{"compound": "amorphous InGaZnO4 quenched at 3 K/ps", "system": "O atom (bonded to 1 In, 2 Ga and 1 Zn; 2.99 Å from the defect) at an O vacancy holding one H (charge +1; as H on metal; the missing O was bonded to 3 Ga; nearest metals Ga at 1.6 Å, Ga at 2.1 Å, Ga at 2.7 Å, Ga at 2.8 Å and In at 3.3 Å)", "method": "DFT (r2SCAN)", "remark": "such values missed their lab check; a learned potential made the glass; includes a lasting rearrangement of the glass", "¹⁷O quadrupole coupling C_Q (eQV_zz/h) [MHz]": -2.42, "electric-field-gradient (EFG) asymmetry η": 0.82}